Simulation summary

Hf2SnS3Se3 (P3m1) by optB88-vdW (remark: doubtful: the gap is so narrow that the bands may be inverted) → directional harmonic mean hole mass ⟨1/mh*⟩⁻¹ 0.277 m0
Tl3Bi3Se2STe3 (Cm) by DFT (LDA) (remark: doubtful: the gap is so narrow that the bands may be inverted) → directional harmonic mean hole mass ⟨1/mh*⟩⁻¹ 0.217 m0
BaAuSi2P3 (P21/m) by DFT (r2SCAN) → directional harmonic mean hole mass ⟨1/mh*⟩⁻¹ 0.412 m0
Pb4Mg2TeSSe4 (C2/m) by mBEEF → directional harmonic mean hole mass ⟨1/mh*⟩⁻¹ 0.217 m0